Computed values

Within r2SCAN, ScW₂ in Fd3̄m, #227 is found to have a formation energy of 0.09 eV per atom.